Calculated properties

Ce2AcCuN4 (Cmcm) by r²SCAN → average Bader volume per Ce atom 16.4 Å^3, average Bader volume per Cu atom 11.2 Å^3, average Bader volume per Ac atom 22.4 Å^3, average Bader volume per N atom 14.3 Å^3
Sc3Pd2Ga7 (Cmmm) by r²SCAN → small-sphere absorption in water over the 400–700 nm range 16 μm²/μm³, small-sphere absorption in water over the 700–1350 nm range 4.7 μm²/μm³
Pd3Sn2Te2 (P21/c) by r²SCAN → number of 4d electrons per palladium atom in filled states 9.3, occupied Pd 4d band center relative to the Fermi level -3.50 eV, number of 5s electrons per tin atom in filled states 1.6, occupied Sn 5s band center relative to the Fermi level -7.37 eV, number of 5p electrons per tin atom in filled states 2.3, occupied Sn 5p band center relative to the Fermi level -3.22 eV
TlEuS2 (R-3m) by r2SCAN+rVV10 → size of the spin moment per europium atom with spin-orbit interaction included 6.34 μB
LaMoON2 (P2_1/c) by r²SCAN → atomic volume 12.7 Å³ per atom
PbNpF6 (Fm-3m) by r2SCAN shifted to the HSE06 gap → static refractive index n(0) 1.46, electronic part of the relative permittivity (ε_el) 2.13, optical constant n at 589 nm 1.47, Abbe no. 50, absorption threshold for vertical transitions at α = 1 μm⁻¹ 6.36 eV, calculated offset of the absorption onset above the band gap 2.11 eV
ordered ZrAs0.5P0.5 (R3m) by r²SCAN → interband ε_2 averaged over 800–2500 nm 36
Tl2CuCl3F (Cmmm) by r²SCAN → hole effective mass along the a axis 0.60 m₀, hole mass along the b-axis 4.1 m₀, effective hole mass along the crystallographic c axis 4.3 m₀
La3YBi4 (Cmmm) by r2SCAN+rVV10 → d_NN(Y–Bi) 3.22 Å, d_NN(La–Bi) 3.27 Å
MnIn4SnS8 (R3m) by r²SCAN → magnetic moment at the Mn site 4.28 μB
Cu3Al (P4/mmm) by r²SCAN → real part of the dielectric constant at a wavelength of 633 nm -8.9, imaginary part of the relative permittivity at 633 nm 1.8
SrLaB12 (P4/mmm) by r²SCAN → G-modulus 132 GPa, Young's modulus of elasticity 313 GPa, ν 0.19, mass per unit volume 4.09 g/cm3, bulk modulus under hydrostatic loading 168 GPa, A_U 1.0
LaGe3 (Cmcm) by r²SCAN → small-sphere absorption in water over the 400–700 nm range 17 μm²/μm³, small-sphere absorption in water over the 700–1350 nm range 3.6 μm²/μm³
Fe6OF11 (Cm) by r2SCAN+U shifted to the HSE06 gap → static refractive index n(0) 1.65, electronic part of the relative permittivity (ε_el) 2.72, optical constant n at 589 nm 1.69, long-wavelength Δn 0.120, Δn(589 nm) 0.170, absorption threshold for vertical transitions at α = 1 μm⁻¹ 1.95 eV
Sr2Au3Ga5 (Ibam) by r²SCAN → ρλ product along the least favorable axis 21.0 ×10⁻¹⁶ Ω m²
Ni2RhGe (Fmmm) by r²SCAN → saturation magnetic polarisation J_s 0.24 T, P(E_F) -55 %
ordered MgHf0.5Zr0.5 (P4mm) by r²SCAN → K_0 61 GPa
Fe4Rh3Pt2 (C2/m) by r²SCAN (remark: metallic, and in good metals electrons carry most of the heat) → B/G 3.28, speed of longitudinal sound waves 4.96 km/s, transverse sound velocity 2.31 km/s, v_m 2.60 km/s, T_Debye 323 K, amorphous limit of the lattice thermal conductivity 0.93 W/(m·K)
PtCuAu2 (P4/mmm) by r²SCAN → imaginary part of the interband dielectric function at 0.5 eV 24, imaginary part of the interband dielectric function at 0.75 eV 17, imaginary part of the interband dielectric function at 1 eV 20, imaginary part of the interband dielectric function at 1.25 eV 22, imaginary part of the interband dielectric function at 1.5 eV 22, imaginary part of the interband dielectric function at 2 eV 17
YCuZnP2 (P3m1) by r²SCAN → average Bader volume per Y atom 14.6 Å^3, average Bader volume per Cu atom 13.7 Å^3, average Bader volume per Zn atom 13.1 Å^3, average Bader volume per P atom 23.6 Å^3
TaNi7P2 (I4/mmm) by r²SCAN → imaginary part of the interband dielectric function at 0.5 eV 52, imaginary part of the interband dielectric function at 0.75 eV 28, imaginary part of the interband dielectric function at 1 eV 29, imaginary part of the interband dielectric function at 1.25 eV 30, imaginary part of the interband dielectric function at 1.5 eV 43, imaginary part of the interband dielectric function at 2 eV 23
MnRhPtZn (F-43m) by r²SCAN (remark: metallic, and in good metals electrons carry most of the heat) → B/G 2.71, speed of longitudinal sound waves 4.76 km/s, transverse sound velocity 2.37 km/s, v_m 2.66 km/s, T_Debye 328 K, amorphous limit of the lattice thermal conductivity 0.91 W/(m·K)
CrAmO4 (I4_1/amd) by r2SCAN+U → density of states at the Fermi level with spin-orbit coupling 0.54 per eV per atom
SrLaPd4In2 (P-6m2) by r²SCAN → calculated energy gap 0.00 eV
SrEuZrTiO6 (F-43m) by r²SCAN → atomic volume 13.0 Å³ per atom
La3RhPd2In2Sn (Amm2) by r²SCAN → K_0 85 GPa
Ca2YNi9 (R-3m) by r²SCAN → Ca-3d N(E_F) per eV per Ca atom 0.17, Y-4d N(E_F) per eV per Y atom 0.27, Ni-3d N(E_F) per eV per Ni atom 0.64
Y2MgRh5Si2 (P4/mbm) by r²SCAN → unscreened Drude plasma energy 3.43 eV, minimum unscreened ħω_p over polarizations 1.76 eV, lowest plasmon frequency 13.43 eV, plasmonic FOM (−Re ε/Im ε) at 633 nm 0.23, α_s (opaque sample) 43 %, T_vis of a 10 nm film 31 %
RbCaSbBr6 (P312) by r2SCAN+rVV10 → number of 4p electrons per rubidium atom in filled states 6.0, occupied Rb 4p band center relative to the valence band maximum -9.57 eV, number of 5s electrons per antimony atom in filled states 2.0, occupied Sb 5s band center relative to the valence band maximum -7.32 eV, number of 5p electrons per antimony atom in filled states 2.1, number of 4p electrons per bromine atom in filled states 5.5
K3PmHo2S6 (C2/m) by r2SCAN+rVV10 → electron density-of-states effective mass 1.4 m₀, conduction-band effective DOS at 300 K 4.1e+19 cm^-3, energy distance from the lowest conduction band to the next 0.47 eV, hole eff. mass 0.88 m₀, hole density-of-states effective mass 1.6 m₀, effective DOS N_v (T = 300 K) 5.3e+19 cm^-3
Hf3CPN (P-3m1) by r²SCAN → unscreened plasma frequency 3.36 eV, Fermi velocity v_F (rms) 4.98 ×10⁵ m/s, ρ·λ 22.5 ×10⁻¹⁶ Ω m², smallest intraband plasma frequency 1.68 eV, Drude plasma energy (maximum over directions) 3.94 eV, electrical resistivity times electron mean free path (ρ·λ) for transport along the best axis 16.4 ×10⁻¹⁶ Ω m²
Co7O2(AsO6)(AsO4) (Imma) by r2SCAN+U → E_form -1.39 eV per atom